DFT results

Crystal  Symmetry  System  Functional  Remark  Result
polar orthorhombic (Pca21) HfO2 with Lu on 3.12% of the cation sites and Nb on 3.12% of the cation sites  -  σ = 0, single SQS configuration, Hf30LuNbO64  DFT-LDA  not checked against measurements  Hill bulk modulus 236 GPa; Hill shear modulus 119 GPa
N(CH3)3 transfer from adsorbed AlH3(N(CH3)3) to the Cu(111) surface (leaving adsorbed AlH3)  -  -  harmonic transition-state theory on RPBE//rev-vdW-DF2  it probably has a faster way to split  log10 of the forward rate constant in s⁻¹ (200 °C) 7.0; log10 of the forward rate constant in s⁻¹ (300 °C) 8.1; log10 of the forward rate constant in s⁻¹ (400 °C) 9.0; log10 of the backward rate constant in s⁻¹ (300 °C, per site at unit coverages) 13.1; log10 of the reaction probability per collision from the gas (300 °C) -4.5
Si(CH3)3* → Si(CH3)2* + CH3* on Ni(111)  -  -  harmonic transition-state theory on optB88-vdW//rev-vdW-DF2  the same calculation in rev-vdW-DF2 missed its lab check on barriers  log10 of the forward rate constant in s⁻¹ (200 °C) 8.1; log10 of the forward rate constant in s⁻¹ (300 °C) 8.8; log10 of the forward rate constant in s⁻¹ (400 °C) 9.2; log10 of the backward rate constant in s⁻¹ (300 °C, per site at unit coverages) 7.6
2H-MoS2  P6_3/mmc, hexagonal  C-on-Mo substitution  DD-RSH-CAM  -  emission width at 300 K (electron capture at charge 0) 0.16 eV